Simulation summary

Compound  Symmetry  Case  Method  Remark  Isotropic hyperfine interaction with the oxygen-17 nucleus [MHz]  ¹⁷O dipolar hyperfine coupling T (A∥ = a_iso + 2T) [MHz]
HfO2  Pca21  Ta on Hf's site next to interstitial H, charge -3, spin 1/2, about C1 symmetry, nucleus: O with 3 Hf at 2.10 to 2.24 Å and 1 Ta at 2.33 Å, 2.33 Å from the atom with the most spin  r2SCAN on HSE06 geometries  the electron may be partly the host's own; in a test radical the isotropic part was over 25% off the all-electron value  -13.2  -3.41